Computed values

compound, space group, case, theory, remark, WF [eV]
Hf2PtAu, -, "slab cut parallel to the (001) plane, about 13 Å thick, orientation given in the ordered crystal's axes, with zirconium in place of the outermost hafnium", optB88-vdW, -, 2.69
Fe7Co2(0001) surface, P-3m1, 21.8 Å thick layer, r²SCAN+rVV10, -, 3.78
Rh5Pd(101) surface, P4/mmm, 10.4 Å thick layer, r²SCAN+SOC, -, 4.75
Ta4PtNi, P4/mcc, "(101) surface, 5.9 Å film", BEEF-vdW, -, 4.48
BaAu2GaGe, P4/nmm, "(100) surface, 9.2 Å film", r²SCAN+SOC, -, 3.65
LaCuAlSi2, I-4m2, "(100) surface, 8.1 Å film", DFT-HSE06, -, 3.77
AuBi, -, "slab cut parallel to the (110) plane, thickness ≈ 10 Å, Cu substituted for the outermost Au", DFT-PBEsol, -, 4.26
Co3Ga2Al2, R-3m, "(0001) surface, 12.8 Å film", DFT-r2SCAN, -, 4.91
TiSnS3Se, -, "neutral vacant sulfur site (VS) (site 2 of 3) in a sheet, calculated in a cell of 36 atoms", DFT-r2SCAN, doubtful, 5.67
Ti3WAl2C2, P3m1, "(11-20) surface, 7.5 Å film", MS-B86bl, -, 3.24
LaAgPb, P63mc, "(11-20) surface, 9.7 Å film", r²SCAN+SOC, -, 3.45
Mg5In2Ga(100) surface, I4/mmm, 4.5 Å thick layer, DFT-HSE06, -, 3.79